1. adsorbed tungsten atom on the Si/W-terminated (110) facet of WSi₂ in the C11b structure, non-reconstructed surface: PBEsol + transition-state theory with r2SCAN vibrations (remark: the same calculation in r2SCAN missed its lab check on pure metals' adatoms; its lowest form is W on Si's site plus Si adatom; this ideal face wouldn't be stable in equilibrium) decimal logarithm of the defect diffusivity in cm²/s for surface migration across [1̄10] at 300 °C -21.9